A surface Si atom (bonded to 3 Si, and to O of the adsorbate; 0.4 Å below the adsorbate-free surface's top heavy atom) beside intact adsorbed acetylacetone (enol) on bare Si(100), with buckled dimers (p(2×2)) (coverage 0.85 per nm²) was studied in r²SCAN+rVV10 (remark: at best metastable, as a reacted form is lower), where its d_min(Si–Si) equals 2.35 angstrom, its max. Si-Si bond distance equals 2.37 angstrom and its bond length between surface Si and adsorbate O equals 1.69 angstrom.